{"compound": "2H-WS2", "space_group": "P63/mmc", "system": "N on S's site next to a vacancy of S, 2H polytype, at the measured lattice, charge +1", "method": "DFT-r2SCAN", "remark": "such values missed their lab check, which had only other elements", "initial-state W 4f binding-energy shift from the perfect crystal (mean over 3 atoms 1.9 Å from the defect's centre) [eV]": 0.73, "initial-state S 2p binding-energy shift from the perfect crystal (mean over 6 atoms 3.3 Å from the defect's centre) [eV]": 0.51, "initial-state S 2p binding-energy shift from the perfect crystal (mean over 6 atoms 3.7 Å from the defect's centre) [eV]": 0.58}